Computed values

β-Si3N4 [P63/m], Hf on Si's site next to Mg on Si's site, net spin 0 μB at charge 0 and 1 μB at charge -1
functional: r2SCAN
remark: from an extrapolated curve; such values missed their lab check
relaxation energy in charge state 0, from the equilibrium geometry of charge state -1: 1.33 eV

platinum dialuminide [Fm-3m], Br at a vacancy trap on the Al sublattice, Br with 4 Pt and 6 Al neighbors, incl. vacancy formation, μ_Br from HBr with H2 released, μ_Al from pure Al
functional: r²SCAN+rVV10 on rescaled r²SCAN geometries
remark: not checked against measurements
energy of solution ΔE_sol (ZPE not included): 2.94 eV
solution energy including r2SCAN zero-point energy: 2.93 eV